Simulation summary

Compound & Symmetry & System & Theory & Remark & Result \\
\hline
gas-phase negative ion formation via e⁻ + MoOF$_2$ → MoF$_2$ + O⁻ & - & - & PBE0-D3(BJ)//ωB97X-D3(BJ) & not checked against measurements & 0 K thermochemical threshold energy 5.19 eV \\
HfO2/SiO2 on Si(001) (model 2) & - & O atom (bonded to 1 Si at 1.63 Å and 2 Hf at 2.19 to 2.21 Å; 0.1 Å into the amorphous HfO2 from the SiO2/HfO2 interface nearest the channel's upper face) in a stack & HSE06 ΔSCF & atoms' shifts narrowly missed their lab check; one small model of the interface; includes this model's interface dipole & O 1s core-electron binding-energy shift ΔE$_b$ against the interior average of the amorphous SiO$_2$ on the top face of the channel -0.43 eV \\
the aqueous cleavage of the Si-O bond of Si(OSiH3)F2-OSiH3 (a cluster model of SiO2) by NH2OH (by its O) & - & 3 further explicit waters, etchant at 1 mol/L, associative path & ωB97M-V/C-PCM//B3LYP-D4 & this method missed its lab check; the change with temperature is unreliable & log10 k (Eyring, per bond, k in s⁻¹, 80 °C, 1 M etchant) 1.5 \\
N-transfer step from adsorbed NH$_2$N to the W(110) surface, NH$_2$N* → NH$_2$* + N* & - & - & harmonic transition-state theory on optB88-vdW//rev-vdW-DF2 & the same calculation in rev-vdW-DF2 missed its lab check on barriers & 200 °C forward rate constant, log10(k/s⁻¹) 9.5; 300 °C forward rate constant, log10(k/s⁻¹) 10.2; 400 °C forward rate constant, log10(k/s⁻¹) 10.7; log10(k$_{rev}$/s⁻¹) at 300 °C, per site at unit coverages -8.3 \\
aminated (001) surface of monoclinic HfO$_2$ with bridging NH$_2$ and OH densities of 3.8 and 3.8 nm⁻², respectively & - & reaction NH2* + aniline → NHPh* + NH3, in-plane cell area 1.06 nm² & HSE06-D3(BJ)//r2SCAN+rVV10 & r2SCAN+rVV10 missed its lab check on barriers; the slab has a lower form & activation energy E$_a$ referenced to the adsorbed state 0.92 eV; E$_{TS}$ − E(separated reactants) -0.17 eV \\
gas-phase reaction [NiI2]2 → 2 NiI2 & - & - & a collision-limit estimate on ωB97M-V//PBE0-D3(BJ) & not checked against measurements; spin-contaminated; a ground state's spin is unsure & log10 k$_∞$ (s⁻¹), upper bound, 200 °C 3.2; log10 k$_∞$ (s⁻¹), upper bound, 300 °C 5.8; log10 k$_∞$ (s⁻¹), upper bound, 400 °C 7.6 \\
Pt & Fm-3m & free-standing 0.86 nm diameter [100] nanowire, 15 atoms per repeat & RPBE on rescaled PBEsol geometries & not checked against measurements & E − E$_{bulk}$ per atom at 0 K 0.796 eV atom⁻¹; effective surface energy γ$_{eff}$ at 0 K (excess energy per nominal area) 1.75 J/m² \\
CrB-type vanadium monoboride & - & (111) single crystal, transport along [10-1], fully diffuse surface scattering (p = 0) & r2SCAN + a Boltzmann size-effect model & not checked against measurements; its bulk resistivity comes from a calculation that missed its lab check & 295 K resistivity of a square nanowire, 5 nm × 5 nm cross-section 40.4 μΩ·cm; 295 K resistivity of a square nanowire, 10 nm × 10 nm cross-section 25.8 μΩ·cm; 295 K resistivity of a square nanowire, 20 nm × 20 nm cross-section 18.3 μΩ·cm \\
pristine molybdenum (110) substrate & - & Cl atom (in ClH2Si; bonded to Si) of the adsorbed product of the step SiH2Cl2 → SiH2Cl* + Cl*, at a coverage of 0.89/nm² & PBEsol ΔSCF on r2SCAN+rVV10 geometries & not checked against measurements; the product may have lower forms & BE(Cl 2p3/2) + Φ(adsorbate-free surface) − BE(Cl 2p3/2, Cl bonded to Si in SiH$_2$Cl$_2$ gas) -2.44 eV \\
rhodium aluminide & No. 221 & random distribution of interstitial hydrogen, 2.8 for every 100 atomic sites of the perfect crystal & LDA on PBEsol geometries & - & DOS at E$_F$ 0.35 states/(eV atom) \\
cubic BAs & F-43m & vacancy of B, in its lowest form at each charge & HSE & the spin is unsure; not checked against measurements & relaxation volume of the defect with charge -1, electron chemical potential at the VBM -1.8 Å3; defect relaxation volume in charge state -1 at E$_F$ = E$_{CBM}$ -0.7 Å3; min. slope of formation energy vs. (001) biaxial tensile strain across orientational variants of the defect, q = -1, E$_F$ = VBM -23 meV/%; max. slope of formation energy vs. (001) biaxial tensile strain across orientational variants of the defect, q = -1, E$_F$ = VBM 120 meV/%; rate of change of the formation energy with uniaxial-stress tensile strain along [110], q = -1, Fermi energy at the valence band edge, lowest value over orientations -11 meV/%; maximum strain derivative of the defect formation energy over orientations, uniaxial tension along [110], charge state -1, Fermi level at the VBM 59 meV/% \\
saddle point for H migration into the Ir(111) surface & - & H areal density 1.7 × 10¹⁴ cm⁻², lowest-energy subsurface site no deeper than 2.15 Å ↔ lowest-energy site at 2.15–4.3 Å depth & rev-vdW-DF2 & - & maximum host-atom displacement Δr$_{max}$ 0.12 Å; E$_{strain}$(host) 0.40 eV \\
gaseous Sr(O2CH) & - & name: (formato)strontium & binary-encounter-Bethe (BEB) theory on Hartree-Fock orbitals with an ωB97M-V threshold & not checked against measurements & electron-impact ionization rate constant (Maxwellian EEDF, T$_e$ = 2 eV) 4.8e-15 m³/s; electron-impact ionization rate constant (Maxwellian EEDF, T$_e$ = 3 eV) 1.5e-14 m³/s; electron-impact ionization rate constant (Maxwellian EEDF, T$_e$ = 5 eV) 4.1e-14 m³/s; electron-impact ionization rate constant (Maxwellian EEDF, T$_e$ = 10 eV) 1.1e-13 m³/s \\
hydrogenated amorphous silicon carbon nitride (SiCN:H) with 21 at.% H (model composition Si$_{46}$N$_{32}$C$_{26}$H$_{28}$) & - & reaction Si-N + NH3 → Si-NH2 + H-N of one molecule with one Si-N bond, cleavage of one typical 1.81 Å bond between the attacked Si (bonded to 3 N, 1 C) and N (bonded to 3 Si, at 113° and 121° to the cleaved bond) & r2SCAN+rVV10 & the glass is a bond-switching model; other bonds change too; this glass's gap and easiest reactions may be those of defects; rough, as the saddle's unstable mode wasn't resolved; the search may have missed a lower form & zero-point energy correction to the transition-state energy relative to the free gas and the empty glass 0.10 eV \\
wurtzite ZnO alloyed with Ca at 41.7% of the cation sites & - & zero stress, one Zn$_{28}$Ca$_{20}$O$_{48}$ special quasirandom structure (SQS) & HSE & not checked against measurements & piezoelectric coupling coefficient k$_t$^2 30.3 % \\
Cl-terminated Si$_{0.5}$Ge$_{0.5}$(100)-(2×1) surface with one Cl per dimer atom & - & etch step (*Si)SiCl3 + HCl(g) → *SiH + SiCl4(g) (HCl breaking the last Si-Si back bond; once the site has reacted with 2 HCl), 1.22 nm² slab cell & transition-state theory on HSE06-D3(BJ)//r2SCAN+rVV10 with a CCSD(T) cluster correction & r2SCAN+rVV10 missed its lab check on barriers; a higher saddle may lie on the way; a lower path may exist; includes the strain of a crowded layer; one random arrangement of the alloy & log10 of the rate of passing over the activation barrier in s⁻¹ per available site, gas reactant at 1 Torr, 25 °C -30.9; log10 of the rate of passing over the activation barrier in s⁻¹ per available site, gas reactant at 1 Torr, 250 °C -16.4; log10 of the rate of passing over the activation barrier in s⁻¹ per available site, gas reactant at 1 Torr, 600 °C -8.5; log10 of the unimolecular rate constant in s⁻¹ at 25 °C, adsorbed state to transition state -24.6; log10 of the unimolecular rate constant in s⁻¹ at 250 °C, adsorbed state to transition state -9.1 \\